Within rev-vdW-DF2, the (110) surface plane of IrRh (Pmmn) (11.0 Å thick film) (remark: doubtful: it includes the strain energy of another functional's geometry) is found to have a specific surface energy of 2.60 J/m2. B substituting for Al (site 1 of 4) in Ga4Al4N7As (Cm) (1 out of 8) was studied in DFT (LDA), where its electronic DOS in a window of about ±0.4 eV centered on the Fermi energy equals 0.040 states/eV per atom. Within DFT (LDA), the (001) surface plane of HfNbAg (P4/nmm) (9.6 Å thick film) is found to have an E_vac − E_F of 4.17 eV. Within r2SCAN+D3(BJ), Cd substituting for Ag in AgAuGa2Se4 (I-4) (1 out of 5) is found to have a ΔE_sub of 0.12 eV. ZnSi3O7 (Cc) was studied in DD-r2SCANH, where its calculated widest DOS gap near the Fermi level E_F equals 8.378 eV and its calculated energy of the lowest unoccupied state relative to the highest occupied state equals 8.378 eV. A neutral Ga vacancy in MgGa2 (Fd-3m) (48-atom cell, Ga-rich) was studied in BLYP (remark: doubtful: it includes the strain energy of another functional's geometry), where its defect formation enthalpy ΔH_f equals -1.27 eV. Within DFT-HSE06, Ge substituting for Nb in rhombohedral potassium niobate (R3m) (1 out of 7) (remark: doubtful) is found to have a total spin magnetic moment of the cell of 0.500 μB and a largest atomic spin magnetic moment of 0.029 μB. Within EAM (force field), Pt4NiCo5 (Cmmm) is found to have a polycrystalline shear modulus in the Voigt-Reuss-Hill approximation of 60.56 GPa, an E_VRH of 166.0 GPa, a maximum zone-centre phonon frequency ω_max of the modelled cell of 264.2 1/cm, a ν_H of 0.371, a longitudinal wave speed c_L in a polycrystal of 4.411 km s⁻¹ and a shear sound speed (polycrystalline) of 1.999 km s⁻¹.